DFT results

SG4 gives Ag<sub>7</sub>Al (Fm-3m) an average DOS within approximately ±0.2 eV of the Fermi level of 0.208 states/eV per atom.
MACE-MPA-0 (machine-learned potential) gives YbCoIn2 (Cmcm) a B<sub>0</sub> of 54 GPa.